Computed values

Calculations on Zr2Au2In [P4/mbm] with r²SCAN yield a bare Drude plasma energy of 3.44 eV, a minimum Drude plasma frequency over polarization directions of 2.90 eV, a first (lowest) plasmon energy of 13.49 eV, a fraction of incident sunlight absorbed by an opaque specimen of 43 %, a visible light transmittance of a 10 nm film of 20 % and a width of the hyperbolic frequency range of 0.00 eV. Calculations on RbNaInF5 [C2/c] with r²SCAN yield a density of states effective mass for electrons of 0.61 m₀, a 300 K effective density of conduction-band states N_C of 1.2e+19 cm^-3, an energy difference between the first and second conduction bands of 2.39 eV, a hole eff. mass of 18 m₀, a valence band DOS mass of 20 m₀ and an effective valence band density of states (300 K) of 2.2e+21 cm^-3. With r2SCAN+rVV10, we obtain for Cs3Bi3PaSe8 [R-3m] a mean Cs Bader volume of 38.3 Å³, a mean Bi Bader volume of 23.9 Å³, a mean Pa Bader volume of 21.7 Å³ and a mean Se Bader volume of 37.3 Å³. Calculations on LiAgIn2Te4 [I-42m] with r2SCAN+rVV10 shifted to the HSE06 gap yield a refractive index n (λ → ∞) of 2.77, an ion-clamped dielectric constant of 7.65, a 589 nm refractive index of 3.19, a zero-frequency electronic birefringence Δn(0) of 0.065, a 589 nm birefringence of 0.066 and a lowest photon energy with direct absorption coefficient α_dir ≥ 1 μm⁻¹ of 1.35 eV. Calculations on Rb3Ca2NpO6 [C2/m] with r²SCAN yield a theoretical E_g (direct) of 1.17 eV and a theoretical band gap with SOC of 1.02 eV. Calculations on Pb2(PO4)I [P21/c] with r²SCAN yield an oxygen 2p occupation number per atom of 5.0, an occupied O 2p band center relative to the valence band maximum of -3.38 eV, an iodine 5p occupation number per atom of 5.4 and an occupied I 5p band center relative to the valence band maximum of -0.79 eV. With r²SCAN, we obtain for Ta4InGaC2 [P-6m2] a N(E_F) with SOC of 0.43 per eV per atom. Calculations on Ba3Pd2Bi7 [Cmmm] with r2SCAN+rVV10 yield an Im ε_inter at ħω = 0.5 eV of 54, an Im ε_inter at ħω = 0.75 eV of 38, an Im ε_inter at ħω = 1 eV of 32, an Im ε_inter at ħω = 1.25 eV of 30, an Im ε_inter at ħω = 1.5 eV of 23 and an Im ε_inter at ħω = 2 eV of 17. With r2SCAN+rVV10, we obtain for AuIn5Te8 [C2] a ΔE_f of -0.4 eV/atom. With r²SCAN, we obtain for Hf6FeSn2 [P-62m] a shear modulus of 61.4 GPa, a Young's modulus of 158 GPa, a Poisson's ratio of 0.29, a ρ of 12.2 g/cm^3, a K of 123 GPa and a universal elastic anisotropy index of 0.60. With r2SCAN+rVV10, we obtain for K7US6 [R3] a density of states effective mass for electrons of 5.5 m₀, a 300 K effective density of conduction-band states N_C of 3.2e+20 cm^-3, an E(next same-spin CB) − E(lowest CB) of 0.03 eV, a valence band DOS mass of 20 m₀, an effective valence band density of states (300 K) of 2.2e+21 cm^-3 and an energy separation to the next valence band of the same spin of 0.37 eV. With r2SCAN+rVV10, we obtain for C5H5Br2N [Pca21] a density of states effective mass for electrons of 6.9 m₀, a 300 K effective density of conduction-band states N_C of 4.5e+20 cm^-3, an energy difference between the first and second conduction bands of 0.00 eV, a hole eff. mass of 4.5 m₀, a valence band DOS mass of 7.7 m₀ and an effective valence band density of states (300 K) of 5.4e+20 cm^-3. With r2SCAN shifted to the HSE06 gap, we obtain for Ba5(O2)(PO4)3 [P63/m] a refractive index perpendicular to the c axis at 589 nm of 1.68 and a refractive index n in the crystallographic c direction at λ = 589 nm of 1.73. With r2SCAN+rVV10, we obtain for Cs3Rb2TlCl6 [C2/m] an energy separation between the two highest valence bands of 0.81 eV. Calculations on ScMgGe [P-62m] with r²SCAN yield a real part of the dielectric constant at a wavelength of 633 nm of 17 and an imaginary part of the dielectric function at 633 nm of 20. With r2SCAN+rVV10, we obtain for C4H16ClI5N8S4 [P21/c] a shortest H–N bond length of 1.02 angstrom, a shortest C–N bond length of 1.31 angstrom, a shortest C–S bond length of 1.78 angstrom, a shortest H–Cl bond length of 2.16 angstrom, a shortest H–I bond length of 2.62 angstrom and a shortest I–I distance of 2.94 angstrom. Calculations on ZrTaGe2Sb2 [P4mm] with r²SCAN yield a bulk modulus of 120 GPa. With r2SCAN+rVV10, we obtain for C8H18F6O6P2S2 [R-3m] an average electron effective mass of 4.50 m₀. With r2SCAN+rVV10, we obtain for C12H16Cl4N2Pd [C2/m] a shear modulus of 4.5 GPa, a Young's modulus of 12.1 GPa, a Poisson's ratio of 0.36, a ρ of 1.85 g/cm^3, a K of 13.0 GPa and a universal elastic anisotropy index of 15. Calculations on FeCl2F2 [Cmmm] with r2SCAN+U+rVV10 yield a m_h* along c of 0.15 m₀ and a hole mass along the b-axis of 47 m₀. With r2SCAN+rVV10, we obtain for Fr2AsBr5 [I4mm] an average electron effective mass of 0.93 m₀. With r²SCAN, we obtain for Sc6FeTe2 [P-62m] a bulk modulus of 70 GPa. With r2SCAN+U, we obtain for akatoreite (Mn9Al2Si8O24(OH)8) a hole mass m_h at 3° off the b-axis of 17 m₀. Calculations on La3Pt8Sb [R3m] with r²SCAN yield an antimony 5s occupation number per atom of 1.6, a band center ε_5s − E_F of occupied Sb states of -9.61 eV, an antimony 5p occupation number per atom of 3.2 and a band center ε_5p − E_F of occupied Sb states of -3.64 eV.